Simulation summary

PBEsol predicts that Ga2NP (11-20) [P3m1] (d_slab = 3.5 Å) has a CBM depth below vacuum of 3.25 eV.
r2SCAN+rVV10 predicts that Ti substituting for Zr in ZrTa2C3 [P-3m1] (1 in 4) has an electronic DOS in a window of about ±0.4 eV centered on the Fermi energy of 0.293 states/eV per atom.
PBE gives the (100) surface of TiNiGeSi [Pmn21] (5.8 Å film) a surface energy σ of 1.18 J m⁻².
LDA predicts that Ti2CaSrO6 [Fm-3m] has a density of 4.708 g/cm³, a mean nearest-neighbour distance of 2.075 Å, a cell length a of 7.667 Å, an average distance between Sr and its 12 nearest neighbours of 2.711 Å and an average distance between Ca and its 12 nearest neighbours of 2.711 Å.
PBEsol predicts that the (10-10) surface of AlIn2Ga3As6 [P31m] (12.3 Å film) has a surface energy σ of 0.54 J m⁻².
PBEsol predicts that a neutral H vacancy (site 2 of 2) in LiH2N [C2] (32-atom cell) (remark: doubtful: two programs disagree under PBEsol) has a maximum local spin moment of 0.544 Bohr magnetons.
LDA gives Al2PtTa (010) [Pmc21] (d_slab = 17.0 Å) a work function of 4.28 eV.
PBEsol predicts that double perovskite WZnSr2O6 (010) [P21/c] (d_slab = 8.4 Å) has a surface energy σ of 1.15 J m⁻².
Buckingham (force field) gives the (001) surface plane of rutile (TiO2) (d_slab = 5.8 Å) a surface energy σ of 2.33 J m⁻². As measured, TiO2 (rutile, P42/mnm) has a mean surface energy of 2.2 J/m² (anhydrous surface).
PBEsol gives a slab model of the (110) surface of TaMgN2 (approx. thickness: 9 Å, orientation: {100} (parent cubic basis), substitution: Cd for outermost Mg) a work function of 2.84 eV.
PBE0@PBE predicts that orthorhombic BaCl2 (010) [Pnma] (d_slab = 9.3 Å) has an ionization energy of 8.05 eV.
HSE06+D3(BJ) predicts that Ga3As2Sb (010) [Imm2] (d_slab = 12.5 Å) has a calculated E_g (direct) of 1.235 eV.